First-principles data

compound & symmetry & case & functional & remark & shortest interatomic distance from C in the bulk crystal (charge state -1) [Å] & Löwdin charge of C in the bulk, charge state -1 [e] \\
\hline
GaAs & F-43m & C on As's site at the Ga core of the Lomer edge dislocation, Burgers vector 1/2⟨110⟩, line along ⟨110⟩, glide plane (001), core structure: 5/7 ring, one defect per 16.0 Å of line & DFT-r2SCAN & the crystal between the cell's cores is strongly sheared & 2.04 & -0.75 \\